Simulation summary

rev-vdW-DF2 predicts that cyclo-CH2CH2CH2CH2CH2CH2 adsorbed on Ru(10-15) has a d_min(C–Ru), adsorbate C to surface Ru of 2.49 angstrom, a d_min(H–Ru), adsorbate H to surface Ru of 1.99 angstrom, a C–C bond length in the adsorbate of 1.53 angstrom and a length of the C–H bond in the adsorbed state of 1.15 angstrom.